DFT results

CoNiCu intermetallic in P3m1, external pressure of 12 GPa; LDA; V/N: 9.9 Å3/atom
In₃GaP₂As₂ in Cmm2; PBEsol; V/N: 25.3 Å3/atom
ordered WGe₀.₇₅Si₁.₂₅ in Cm, +3.6% isotropic strain within the (010) plane; LDA; density of states within about 0.4 eV of the Fermi energy: 0.229 states/eV per atom
MnAl₂Ge (manganese aluminum germanide) in Cmcm, -1.5% isotropic strain within the (010) plane; PET-OMat-S (machine-learned potential); energy difference ΔE with respect to the unstrained lattice: 4.318 meV per atom; mean in-plane stress σ_∥ (positive = tensile): -3.226 GPa
Zr₄CoSe₈ (zirconium cobalt selenide) in C2/m; PET-OMat-S (machine-learned potential); K_0: 49 GPa
Mg₄AgAl₃ intermetallic in P4/mmm; r2SCAN; V/N: 18.7 Å3/atom
InSe in Pnnm; r2SCAN (remark: doubtful: it relaxed to a cell whose proportions differ from the given one's by over 8%); V/N: 27.7 Å3/atom
TiNiSn intermetallic in F4̄3m, using the ZrNiSn cell parameters; HSE06; calculated minimum direct energy gap: 1.416 eV; max. atomic spin moment m_s: 0.000 μ_B
Cs₂CdClI₃ in Immm; PBEsol; θ_D from the mean sound velocity: 97.90 K
La₂CuSn₆ intermetallic in Amm2; PET-OMAD-S (machine-learned potential) (remark: without LO-TO splitting); highest optical phonon frequency at Γ: 218 1/cm
TaNb₂MoCo₈ intermetallic in P3m1, external pressure of 5 GPa; PBEsol; cell length a: 4.655 Å; c-axis lattice parameter: 7.584 Å; density ρ: 10.90 g cm⁻³; average nearest-neighbor distance: 2.441 Å; shortest bond length from Mo to its first coordination sphere: 2.721 Å; d_max from Mo to its first coordination shell: 2.840 Å
BaCa₂Zn₂MgCd in R3m; HSE06; density of states within about 0.2 eV of the Fermi energy: 0.731 states/eV per atom